Computed values

| formula | space group | system | method | remark | CBM effective mass [m_e] |
|---|---|---|---|---|---|
| K2RbTlCd2Si2S8 | P222 | - | WC | - | 0.49 |
| orthorhombic HgZn₃STe₃ | Amm2 | - | mBEEF | - | 0.08 |
| tetragonal SrSe₃ | P-42₁m | - | mTASK | - | 0.70 |
| monoclinic Sn₃SiSeO₇ | C2 | - | r²SCAN | - | 0.26 |
| cubic Li₄Hf₃TiRh₄Pb₄ | P-43m | - | LAK | doubtful | 2.82 |
| monoclinic BaSrBi₄S₁₂ | C2/m | - | r²SCAN | - | 0.62 |
| orthorhombic Ga₂BN₂As | Imm2 | - | HSE | doubtful | 0.32 |
| triclinic In₂SiS₃ | P-1 | - | HSE | - | 0.42 |
| β-InSe | P63/mmc | sheet, 1 layer | LDA | - | 0.16 |
| HgZnS2 | Cm | - | r²SCAN | - | 0.11 |
| monoclinic La₂Ti₂O₇ | C2/m | - | r²SCAN+rVV10 | doubtful | 2.29 |
| orthorhombic Zn₂Cd₂SSe₂Te | Amm2 | - | GGA-PBEsol | - | 0.07 |
| orthorhombic ScGa₃Al₂P₆ | C222 | - | GGA-PBEsol | - | 0.44 |
| rhombohedral FrOsF₆ | R-3 | - | GGA-PBEsol | doubtful | 5.66 |
| triclinic Al₄GaN₃As₂ | P1 | - | r²SCAN | - | 0.32 |
| Rb2ScSbTe4 | P2/m | - | r²SCAN | - | 0.23 |